DFT results

Q: What does r2SCAN+D3(BJ) give for BaSr3S4 (P4/mmm)?
A: The ΔEf is -2.54 eV per atom.

Q: What does RPA@r2SCAN give for magnesium orthovanadate (R-3m)?
A: The ΔEf is -2.73 eV per atom.

Task: estimate the r²SCAN result for V2SrBa2O8 (R-3m).
Answer: ΔEf -3.16 eV per atom

Task: estimate the GAM result for InNi2La (P6_3/mmc) (remark: doubtful: it includes the strain energy of another functional's geometry).
Answer: ΔEf -0.20 eV per atom

Q: What does PBEsol+D3(BJ) give for CdZn4SeTe4 (R3m) (remark: doubtful: it includes the strain energy of another functional's geometry)?
A: The ΔEf is -0.31 eV per atom.

Q: What does mBEEF give for YbCr2Si2 (I4/mmm) (remark: doubtful: it includes the strain energy of another functional's geometry)?
A: The ΔEf is -0.09 eV per atom.

Q: What does PBEsol give for GaAl3Hg2Se4 (Cm)?
A: The ΔEf is -0.46 eV per atom.

Task: estimate the LDA result for LaCu2GaGe (P4/nmm) (remark: doubtful: it includes the strain energy of another functional's geometry).
Answer: ΔEf -0.54 eV per atom

Task: estimate the optB88-vdW result for TiBa2Se4 (I4/mmm) (remark: doubtful: it includes the strain energy of another functional's geometry).
Answer: ΔEf -1.72 eV per atom

Task: estimate the r²SCAN result for MoHfN2 (Pnma).
Answer: ΔEf -1.26 eV per atom

Q: What does r2SCAN+SOC give for Hf3ZrC2N2 (C2/m) (remark: doubtful: it includes the strain energy of another functional's geometry)?
A: The ΔEf is -1.57 eV per atom.

Task: estimate the BEEF-vdW result for Sn4Pt (P4/nbm) (remark: doubtful: it includes the strain energy of another functional's geometry).
Answer: ΔEf -0.22 eV per atom

Task: estimate the HSE06 result for ScZr2Rh4Zn (R-3m) (remark: doubtful: it includes the strain energy of another functional's geometry).
Answer: ΔEf -1.05 eV per atom

Q: What does r²SCAN give for V8N (P4_2/mnm)?
A: The ΔEf is -0.39 eV per atom.

Q: What does LDA give for Y5TeSe5 (C2/m) (remark: doubtful: it includes the strain energy of another functional's geometry)?
A: The ΔEf is -1.81 eV per atom.

Q: What does r²SCAN give for CuBaO4 (P-1)?
A: The ΔEf is -1.27 eV per atom.

Task: estimate the SevenNet-l3i5 (machine-learned potential) result for Sc4SbTe3 (I4/mmm).
Answer: ΔEf -1.14 eV per atom

Task: estimate the PET-OMAD-S (machine-learned potential) result for Cu4Si2Se5S (Cm).
Answer: ΔEf -0.30 eV per atom

Q: What does LDA give for Sn2Ti2Sc2N (I4/mmm) (remark: doubtful: it includes the strain energy of another functional's geometry)?
A: The ΔEf is -1.13 eV per atom.

Q: What does HSE06 give for Al2Ga2PSb3 (Pmm2)?
A: The ΔEf is -0.31 eV per atom.

Q: What does LDA give for a two-dimensional (2D) nanosheet of TaHf3Se4Te4 (Cm) (1 layer) (remark: doubtful: it includes the strain energy of another functional's geometry)?
A: The ΔEf is -0.85 eV per atom.

Q: What does BEEF-vdW give for Ga4BaO7 (Pmn2_1)?
A: The ΔEf is -2.12 eV per atom.

Q: What does PBEsol give for GaPtTi (P6_3/mmc)?
A: The ΔEf is -0.85 eV per atom.

Q: What does rev-vdW-DF2 give for Pb2Sn2Ir (Pnc2) (remark: doubtful: it includes the strain energy of another functional's geometry)?
A: The ΔEf is -0.07 eV per atom.